{"compound": "ordered Ge0.5Si0.5", "space_group": "C2/m", "method": "DFT-r2SCAN", "dNN(Si–Si) [Å]": 2.33, "dNN(Ge–Si) [Å]": 2.37}
{"compound": "Cs2AgCrCl6 double perovskite", "space_group": "Fm-3m", "method": "DFT-HSE06", "computed Eg [eV]": 2.89}
{"compound": "Hg3(AsO4)2", "space_group": "P21/c", "method": "r²SCAN shifted to the HSE06 gap", "direct optical absorption onset E_onset at 1 μm⁻¹ [eV]": 3.21, "computed absorption edge offset above Eg [eV]": 0.58, "direct optical absorption onset E_onset at 10 μm⁻¹ [eV]": 4.37, "direct optical absorption coefficient α at λ = 589 nm [per μm]": 0.00, "theoretical maximum power conversion efficiency of a 0.5 μm thick solar cell from direct absorption [%]": 2.9}
{"compound": "C15 PrFe2", "space_group": "Fd-3m", "method": "DFT-r2SCAN", "Im ε_inter at ħω = 3 eV": 16, "Im ε_inter at ħω = 5 eV": 6.6}
{"compound": "Ba2MnNpS6", "space_group": "C2/m", "method": "r²SCAN shifted to the HSE06 gap", "real part of the refractive index for E ∥ b at 589 nm": 2.72, "RI at 589 nm (5° from the c axis)": 2.69, "n(589 nm) nearly ⊥ bc": 3.06}
{"compound": "Zr5FeBi3", "space_group": "P-62m", "method": "DFT-r2SCAN", "modulus of rigidity [GPa]": 59.3, "modulus of elasticity in tension [GPa]": 150, "Poisson's ratio ν": 0.26, "mass density [g/cm^3]": 9.54, "inverse volume compressibility [GPa]": 106, "universal elastic anisotropy index": 0.13}
{"compound": "CeCl3F", "space_group": "C2/m", "method": "r²SCAN+rVV10", "mean net atomic charge of Ce from Bader analysis [e]": 2.33, "mean net atomic charge of Cl from Bader analysis [e]": -0.54, "mean net atomic charge of F from Bader analysis [e]": -0.70}
{"compound": "Ca4AuIn", "space_group": "C2/c", "method": "DFT-r2SCAN", "Fermi-level DOS projected onto Ca 3d orbitals (per eV per Ca atom)": 0.50, "Fermi-level DOS projected onto Au 5d orbitals (per eV per Au atom)": 0.033, "Fermi-level DOS projected onto In 5s orbitals (per eV per In atom)": 0.031, "Fermi-level DOS projected onto In 5p orbitals (per eV per In atom)": 0.93}
{"compound": "Li3Ca2US6", "space_group": "C2/m", "method": "DFT-r2SCAN", "n-type DOS effective mass [mₑ]": 16, "effective density of states in the conduction band at 300 K [cm^-3]": 1.7e+21, "energy offset of the next same-spin conduction band [eV]": 0.00, "hole DOS mass mdh [mₑ]": 25, "Nv at 300 K [cm^-3]": 3.2e+21, "VB1–VB2 splitting in the spin channel of the VBM [eV]": 0.65}
{"compound": "C12H20O5", "space_group": "C2", "method": "r²SCAN with spin–orbit coupling", "bandgap (r2SCAN, SOC included) [eV]": 4.83}
{"compound": "ErAl3", "space_group": "R-3m", "method": "DFT-r2SCAN", "plasma frequency [eV]": 4.01, "rms band velocity at the Fermi level [×10⁵ m/s]": 6.59, "product of resistivity and mean free path [×10⁻¹⁶ Ω m²]": 21.5, "minimum plasma energy ħω_p [eV]": 3.94, "highest plasma frequency ωp in any direction [eV]": 4.15, "ρ0λ along the best axis [×10⁻¹⁶ Ω m²]": 20.2}
{"compound": "Sc3HfCu4", "space_group": "R-3m", "method": "DFT-r2SCAN", "second-order elastic constant C11 [GPa]": 173, "second-order elastic constant C12 [GPa]": 76.7, "second-order elastic constant C13 [GPa]": 69.1, "second-order elastic constant C33 [GPa]": 180, "second-order elastic constant C44 [GPa]": 42.5, "second-order elastic constant C14 [GPa]": -8.6}
{"compound": "CrSiO3", "space_group": "C2/c", "method": "DFT-HSE06", "largest sphere-integrated Cr moment magnitude [Bohr magnetons]": 3.16}
{"compound": "AgMnAuO4", "space_group": "Imma", "method": "r²SCAN+U", "dNN(Mn–O) [Å]": 1.88, "dNN(Au–O) [Å]": 2.05, "dNN(Ag–O) [Å]": 2.19}
{"compound": "ordered Li2Sr0.5Ca0.5SiO4", "space_group": "Pbcm", "method": "DFT-r2SCAN", "computed Eg [eV]": 5.67}
{"compound": "CsCO3", "space_group": "P21/c", "method": "DFT-r2SCAN", "energy separation between the two highest valence bands [eV]": 0.00}
{"compound": "YIr2PdB", "space_group": "P4/mmm", "method": "DFT-r2SCAN", "modulus of rigidity [GPa]": 79.7, "modulus of elasticity in tension [GPa]": 212, "Poisson's ratio ν": 0.33, "mass density [g/cm^3]": 13, "inverse volume compressibility [GPa]": 205, "universal elastic anisotropy index": 1.1}
{"compound": "YPd4CuZn2", "space_group": "R-3m", "method": "DFT-r2SCAN", "Zn 3d electron count per atom (filled states)": 10, "normalized first moment of the occupied Zn 3d projected density of states about EF [eV]": -7.34}
{"compound": "CuIn4", "space_group": "I4/mmm", "method": "DFT-r2SCAN", "Im ε_inter at ħω = 3 eV": 5.3, "Im ε_inter at ħω = 5 eV": 3.1}
{"compound": "PrPtAl", "space_group": "Pnma", "method": "DFT-r2SCAN", "mean Pr Bader volume [Å3]": 20.3, "mean Pt Bader volume [Å3]": 32.9, "mean Al Bader volume [Å3]": 10.7}
{"compound": "Dy3Se4", "space_group": "I-43d", "method": "DFT-r2SCAN", "Im ε_inter at ħω = 3 eV": 2.4, "Im ε_inter at ħω = 5 eV": 11}
{"compound": "NiScIO6", "space_group": "P-31c", "method": "DFT-HSE06", "computed Eg [eV]": 3.84}
{"compound": "Ru3Ir5", "space_group": "Pmm2", "method": "DFT-r2SCAN", "volume per atom [Å³ per atom]": 14.0}
{"compound": "Ce3RhPt2InPb2", "space_group": "Amm2", "method": "DFT-r2SCAN", "density of states at the Fermi level [per eV per atom]": 1.08}